DFT results

## tetragonal AlNbO4 [I4_1md]
r2SCAN+rVV10 results
harmonic mean of the directional hole effective masses: 1.711 m0